Simulation summary

Within DFT (PBEsol), the band of the Si-O stretch of OH bonded to Si (mixed with the motion of the slab's own bonds; bend of OH bonded to Si; 5 modes per cell) at the reacting site before the step Ta-O-H* + HfCl4 → Ta-O-HfCl3* + HCl (earlier: TaCl5 binds at O-H and loses Cl as HCl, then H2O replaces the grafted group's Cl with OH, releasing HCl (four times)) on α-cristobalite SiO2(101) with 4.9 single silanols per nm² (1.6 nm² cell) (remark: not checked against measurements) is found to have an infrared intensity (per cell, field normal to the surface) of 280 km/mol.

The band of the P-H stretch of PH2 bonded to Si (2 modes per cell) at the reacting site after the step PH3(g) → PH2* + H* (at two bonded surface atoms (bare Si and bare Si)) on otherwise H-terminated Si(110) (cell covering 1.3 square nanometres) was studied in DFT (PBEsol) (remark: not checked against measurements; the product may have lower forms), where its infrared intensity (per cell, field normal to the surface) equals 0.7 km/mol.